Computed values

crystal & system & theory & remark & minimum Ga–As bond length [Å] & max. Ga-As bond distance [Å] & Ga–N bond length to the adsorbate [Å] \\
\hline
pristine GaAs(110) & surface Ga atom (bonded to 3 As, and to N of the adsorbate; 0.4 Å below the adsorbate-free surface's top heavy atom) beside the adsorbed product of the step N2H4 → NHNH2* + H* (N2H4 dissociates at a bond to H), 0.74 nm⁻² coverage & r2SCAN+rVV10 & the product may have lower forms & 2.41 & 2.49 & 2.20 \\